DFT results

compound & symmetry & case & theory & remark & result \\
\hline
Y$_6$Ni$_2$LiCu$_3$Al$_6$ & P$\bar{6}$, No. 174 & - & PBEsol+DMFT & - & largest local d moment surviving at long times in the paramagnet 0.042 μ_B; largest unscreened (instantaneous) d-shell local moment 0.989 μ_B; QP mass enhancement 1.025 \\
WVS2Se2 & P3m1 & neutral V-on-W antisite (next to 3 S and 3 Se), 36-atom cell & PBEsol+DMFT & - & largest local d moment surviving at long times in the paramagnet 0.530 μ_B; largest unscreened (instantaneous) d-shell local moment 1.843 μ_B \\
CrPd3Pt & Cm & - & PBEsol+DMFT & - & largest local d moment surviving at long times in the paramagnet 3.980 μ_B; largest unscreened (instantaneous) d-shell local moment 4.132 μ_B \\
B2 CoSi & - & point defect Zn$_{\mathrm{Co}}$, x_Zn = 12.5% & PBEsol+DMFT & - & largest local d moment surviving at long times in the paramagnet 0.228 μ_B; largest unscreened (instantaneous) d-shell local moment 1.315 μ_B \\
CuTaNbSb3 & I212121 & - & PBEsol+DMFT & - & largest local d moment surviving at long times in the paramagnet 0.152 μ_B; largest unscreened (instantaneous) d-shell local moment 1.762 μ_B; QP mass enhancement 1.063 \\
Ta$_2$NbMoCo$_8$ & P3m1, No. 156 & neutral point defect Vac$_{\mathrm{Ta}}$ (next to 12 Co, 1 Mo and 3 Nb), 36-atom simulation cell & PBEsol+DMFT & - & largest local d moment surviving at long times in the paramagnet 0.346 μ_B; largest unscreened (instantaneous) d-shell local moment 1.812 μ_B \\
MnCo$_5$Ni$_4$ & Pmmm, No. 47 & - & PBEsol+DMFT & - & largest local d moment surviving at long times in the paramagnet 1.295 μ_B; largest unscreened (instantaneous) d-shell local moment 2.430 μ_B; QP mass enhancement 2.318 \\
rhombohedral LaFeO3 & R-3c & Ca substituting for La, 12.5% Ca & PBEsol+DMFT & - & largest local d moment surviving at long times in the paramagnet 4.533 μ_B; largest unscreened (instantaneous) d-shell local moment 4.581 μ_B \\
(001) RhGa$_4$ surface & P$\bar{4}$2$_1$c, No. 114 & slab thickness = 9.7 Å & PBEsol+DMFT & - & largest local d moment surviving at long times in the paramagnet 0.018 μ_B; largest unscreened (instantaneous) d-shell local moment 1.175 μ_B; QP mass enhancement 1.021 \\
(100) SrRhSn surface & P4/nmm, No. 129 & slab thickness = 6.7 Å & PBEsol+DMFT & - & largest local d moment surviving at long times in the paramagnet 0.036 μ_B; largest unscreened (instantaneous) d-shell local moment 1.124 μ_B; QP mass enhancement 1.046 \\
Zr$_{10}$FeSb$_5$ & C2, No. 5 & - & PBEsol+DMFT & - & largest local d moment surviving at long times in the paramagnet 1.212 μ_B; largest unscreened (instantaneous) d-shell local moment 2.137 μ_B \\
CaV$_2$O$_5$ & Pmmn, No. 59 & - & PBEsol+DMFT & not the ground state & largest local d moment surviving at long times in the paramagnet 1.001 μ_B; largest unscreened (instantaneous) d-shell local moment 1.581 μ_B \\
Co2ZnSi & Cmmm & - & PBEsol+DMFT & - & largest local d moment surviving at long times in the paramagnet 0.170 μ_B; largest unscreened (instantaneous) d-shell local moment 1.311 μ_B; QP mass enhancement 1.433 \\
CrNiP & P$\bar{6}$2m, No. 189 & point defect As$_{\mathrm{P}}$ (9-fold site), 1 of 9 replaced & PBEsol+DMFT & - & largest local d moment surviving at long times in the paramagnet 2.546 μ_B; largest unscreened (instantaneous) d-shell local moment 3.071 μ_B \\
Cu$_6$SnO$_8$ & Fm$\bar{3}$m, No. 225 & - & PBEsol+DMFT & - & largest local d moment surviving at long times in the paramagnet 0.810 μ_B; largest unscreened (instantaneous) d-shell local moment 0.927 μ_B \\
Ti$_4$SnTe$_8$ & R$\bar{3}$m, No. 166 & neutral point defect Vac$_{\mathrm{Ti}}$ (site 2 of 2), 26-atom simulation cell & PBEsol+DMFT & - & largest local d moment surviving at long times in the paramagnet 0.413 μ_B; largest unscreened (instantaneous) d-shell local moment 1.656 μ_B \\